Simulation summary

HSE06 run on cubic In2O3, ruthenium at the indium position, charge +1, spin 1, on the In site with 6 O at a mean 2.18 Å, about Ci symmetry, nucleus: In with 6 O at 2.12 to 2.22 Å, 3.83 Å from the atom with the most spin, mean of 2 alike (remark: the isotropic part lacks core polarization) finished: isotropic hyperfine coupling constant a_iso for ¹¹⁵In = 3.86 MHz, axial hyperfine parameter b for indium-115 (with A∥ = a + 2b) = 0.41 MHz